We ran HSE06 on r2SCAN+rVV10 geometries on anatase TiO2 with 1 La for Ti and 1 interstitial Li in 8 formula units (lowest arrangement found, stress-free) (remark: the same calculation in r2SCAN+rVV10 missed its lab check; the rutile cell is partly reconstructed; these methods wrongly put other TiO2 phases below rutile) and found that its total-energy difference (this phase minus rutile) is -69.3 meV per formula unit.